Formula  System  Functional  Shortest bond from adsorbate W to surface N [Å]
WF6 on an initially clean (100) surface of TiN  molecularly adsorbed at 0.86 per nm²  rev-vdW-DF2  2.05